First-principles data

With r²SCAN, we obtain for Ta2Ti2CN3 in P3m1 an average volume per atom of 10.5 A^3/atom.

Calculations on InGa2Ge in R-3m with mBEEF yield an average volume per atom of 20.1 A^3/atom.